crystal, space group, case, theory, result, experimental value
Ir6Ge, C2/m, -, r2SCAN, density 19.60 g/cm³; energy above competing phases 70 meV/atom; cohesive energy 6.69 eV/atom; states at Fermi level 0.72 per eV per atom, -
neodymium zinc iridium oxide Nd₂ZnIrO₆, P2₁/c, -, r2SCAN, bulk modulus 182 GPa, -
BaMo2TcO9, P-3m1, -, r²SCAN+U, density 5.46 g/cm³; energy above competing phases 122 meV/atom; states at Fermi level 0.09 per eV per atom, -
lithium manganese iron nitride Li₅Mn₃Fe₂N₅, Pmn2₁, -, LDA, shear modulus 83 GPa; Young's modulus 205 GPa, -
lead silicide PbSi₆, Cmmm, -, r2SCAN, density 4.07 g/cm³; energy above competing phases 25 meV/atom; cohesive energy 4.38 eV/atom; states at Fermi level 0.09 per eV per atom, -
zinc gallium nitride ZnGaN₂, P3m1, without spin polarization, r2SCAN, density 5.57 g/cm³; cohesive energy 3.77 eV/atom; states at Fermi level 0.055 per eV per atom, -
lithium yttrium copper arsenide LiYCu₂As₂, P3̄m1, -, r²SCAN+U, volume 16.5 Å³ per atom, -
Ba-Ag-Au compound Ba₂AgAu₆, C2, -, r2SCAN, density 11.76 g/cm³; states at Fermi level 0.29 per eV per atom, -
V-Pd-Au compound V₂Pd₄Au, C2/m, -, r2SCAN, net moment 0.00 μB per atom, -
Ni1 S5 Si2, Pmma, -, r²SCAN+rVV10, density 2.79 g/cm³; cohesive energy 4.38 eV/atom, -
holmium orthovanadate, I4₁/a, -, r2SCAN, density 6.68 g/cm³; energy above competing phases 22 meV/atom, -
mercury iridium oxide Hg₃IrO₆, R3̄c, -, r2SCAN, calculated band gap 0.55 eV, -
GaF, P4/nmm, no spin, HSE06, calculated least direct gap 2.92 eV; density 4.21 g/cm³, -
Mg3 O20 Si5 V7, C2/m, -, r²SCAN+U, lead of parallel spins over the best other order -302 meV per magnetic atom, -
Nb2Ni3P4, Cmce, -, r²SCAN+rVV10, volume 12.7 Å³ per atom, -
ZrO2, C2/c, no spin, r2SCAN, density 4.45 g/cm³; cohesive energy 7.37 eV/atom, "ZrO2 (baddeleyite, P21/c): density = 5.826 g/cm³; ZrO2 (phase not stated): cohesive energy = 7.573 eV per atom (heats of formation)"
Bi2O3, C2/c, -, r2SCAN, calculated band gap 2.45 eV, Bi2O3 (P21/c): band gap = 2.8 eV (approximate)
Al1 B2 O6 Y1, Ibam, -, r²SCAN+rVV10, volume 10.7 Å³ per atom, -
hafnium manganese carbide Hf₃Mn₃C, Fd3̄m, -, r2SCAN, shear modulus 100 GPa; Young's modulus 235 GPa, -
vanadium gold phosphide V₂Au₃P₃, C2/m, -, r²SCAN+rVV10, energy above competing phases 73 meV/atom; states at Fermi level 0.28 per eV per atom, -
bismuth niobium selenide BiNbSe₄, P2₁/c, -, r²SCAN+rVV10, energy of formation -0.64 eV per atom, -
manganese iron gallium nitride Mn₂Fe₅GaN₈, Cmm2, -, r²SCAN+DMFT at 600 K, "magnetic ions' share of the states at the poorer edge of the gap by DMFT, taken as 0 if there is no gap or a wide band sets it 0.00 %", -
Nb2VSe8S, P21/m, "double counting: fixed, bands: pbesol, kelvin: 600", "PBEsol+DMFT at 600 K with a fixed double counting, paramagnetic", "paramagnet's gap by DMFT 0.0 eV; mass enhancement by DMFT 1.97; electronic heat capacity coefficient γ by DMFT, per formula unit 24.3 mJ/(mol K²); paramagnet's largest lasting local moment along one axis by DMFT 0.98 μB; largest instantaneous local moment along one axis by DMFT 1.96 μB", -
Br1 S1 V1(001) surface, P2₁/m, -, r²SCAN+rVV10, ionization potential 5.82 eV, -